Al9Si2O16(BO3) [Pmn21] / r2SCAN0, of the electrons alone, at long wavelengths / refractive index: 1.595 / birefringence: 0.019
powellite (CaMoO4) / r2SCAN, of the electrons alone, at long wavelengths / refractive index: 1.935 / birefringence: 0.003; vs measured: refractive index = 1.974 (powellite, tetragonal, at 589 nm), size of the birefringence = 0.011 (powellite, at 589 nm)
In2V2O7 [Fd-3m] / HSE06, on the structure from r2SCAN+U, of the electrons alone, at long wavelengths / refractive index: 2.469 / birefringence: 0.000
inverse trirutile Cr2WO6 [P4_2/mnm] / HSE06, on the structure from r2SCAN+U, of the electrons alone, at long wavelengths / refractive index: 2.374 / birefringence: 0.141
ordered ZnTe0.75S0.25 [Pmn2_1] / r2SCAN, of the electrons alone, at long wavelengths / refractive index: 2.683 / birefringence: 0.029
Pb3TiO5 [Pmmn] / r2SCAN, of the electrons alone, at long wavelengths / refractive index: 2.383 / birefringence: 0.083
LiFeGe2O6 [C2/c] / HSE06, on the structure from r2SCAN+U, of the electrons alone, at long wavelengths / refractive index: 1.907 / birefringence: 0.044
double perovskite La2FeCrO6 [P2_1/c] / HSE06, on the structure from r2SCAN+U, of the electrons alone, at long wavelengths / refractive index: 2.265 / birefringence: 0.026
Ca3WO6 [R-3] / HSE06, of the electrons alone, at long wavelengths / refractive index: 1.868 / birefringence: 0.034
inverse spinel NiFe2O4 [Imma] / HSE06, on the structure from r2SCAN+U, of the electrons alone, at long wavelengths / refractive index: 2.311 / birefringence: 0.064; vs measured: NiFe2O4 (trevorite, Fd-3m): refractive index = 2.3 (at 589 nm)
Sr3MoN4 [C2/c] / r2SCAN, of the electrons alone, at long wavelengths / refractive index: 2.198 / birefringence: 0.056